1. Cs2UTe4 (I4/mmm): r²SCAN+rVV10 mean atoms-in-molecules (AIM) charge on Cs 0.79 e, mean atoms-in-molecules (AIM) charge on U 1.70 e, mean atoms-in-molecules (AIM) charge on Te -0.82 e
2. Br₃GeLi (R3c): r²SCAN+rVV10 magnitude of the Ge quadrupole coupling constant 21.4 MHz, highest pure quadrupole resonance frequency of germanium 3.57 MHz, zz component of the Br electric-field-gradient tensor in its principal axis system 24.6 ×10²¹ V/m², asymmetry parameter of the electric field gradient at Br 0.44, magnitude of the Br quadrupole coupling constant 184 MHz, highest pure quadrupole resonance frequency of bromine 94.9 MHz
3. BaMgZn₃ (P4₂/mmc): DFT-r2SCAN average volume per atom 24 Å³ per atom
4. Fe5Co4 (I4/mmm): DFT-r2SCAN mean atoms-in-molecules (AIM) charge on Fe 0.15 e, mean atoms-in-molecules (AIM) charge on Co -0.19 e
5. NiSb₂Ti₂ (P6₃/mmc): DFT-r2SCAN per-atom electron population of the occupied Ti(3d) states 3.0, occupied Ti 3d band centre relative to E_F -2.03 eV, per-atom electron population of the occupied Ni(3d) states 9.0, occupied Ni 3d band centre relative to E_F -2.39 eV, per-atom electron population of the occupied Sb(5s) states 1.6, occupied Sb 5s band centre relative to E_F -10.63 eV
6. lanthanum monogermanide (Cmcm): DFT-r2SCAN per-atom electron population of the occupied La(5d) states 2.2, occupied La 5d band centre relative to E_F -1.91 eV, per-atom electron population of the occupied La(4f) states 0.1, occupied La 4f band centre relative to E_F -1.64 eV, per-atom electron population of the occupied Ge(4s) states 1.3, occupied Ge 4s band centre relative to E_F -8.43 eV
7. Ca₃LaZn₄ (P4/mmm): DFT-r2SCAN real part of the dielectric constant at a wavelength of 633 nm -5.4, absorptive part ε_2 of the complex permittivity for 633 nm light 16
8. CdCeCu (P6̄2m): DFT-r2SCAN per-atom electron population of the occupied Cd(4d) states 9.9, occupied Cd 4d band centre relative to E_F -8.95 eV
9. CoKS₃Ta (P2₁/m): DFT-r2SCAN magnitude of the Co quadrupole coupling constant 39.2 MHz, highest pure quadrupole resonance frequency of cobalt 8.19 MHz, zz component of the Ta electric-field-gradient tensor in its principal axis system -11.5 ×10²¹ V/m², asymmetry parameter of the electric field gradient at Ta 0.27, magnitude of the Ta quadrupole coupling constant 878 MHz, highest pure quadrupole resonance frequency of tantalum 187 MHz
10. Ag₃Sc₅ (P4/mmm): DFT-r2SCAN K_0 76 GPa
11. BaF₄H₂O₂Te (Pmn2₁): DFT-r2SCAN mean atoms-in-molecules (AIM) charge on Ba 1.75 e, mean atoms-in-molecules (AIM) charge on H 0.63 e, mean atoms-in-molecules (AIM) charge on Te 2.63 e, mean atoms-in-molecules (AIM) charge on O -1.25 e, mean atoms-in-molecules (AIM) charge on F -0.78 e
12. MoVW (C2/m): DFT-r2SCAN bare plasma frequency ω_pl 6.62 eV, v_F,rms 7.02 ×10⁵ m/s, ρλ 8.32 ×10⁻¹⁶ Ω m², ω_p,min 6.41 eV, ω_p,max 6.75 eV, best-axis ρλ 7.79 ×10⁻¹⁶ Ω m²
13. Ag4Zn3 (P6/mmm): DFT-r2SCAN real part of the dielectric constant at a wavelength of 633 nm -15, absorptive part ε_2 of the complex permittivity for 633 nm light 22
14. K2Mg(CO3)2 (R-3m): r²SCAN + SOC SOC-induced valence-band spin splitting 0.00 meV, spin-splitting parameter α of the valence band 0.00 eV Å, spin-splitting energy ΔE (CB) 0.00 meV, SOC-induced spin-splitting parameter α (conduction band) 0.00 eV Å
15. AsMn₃ (I4mm): DFT-r2SCAN minimum Mn–Mn interatomic distance 2.65 Å, minimum manganese–arsenic bond distance d_min 2.66 Å
16. MnO₈P₂V (P1): r²SCAN+U average Bader volume of Mn 10.3 Å3, average Bader volume of V 7.1 Å3, average Bader volume of P 2.8 Å3, average Bader volume of O 15.2 Å3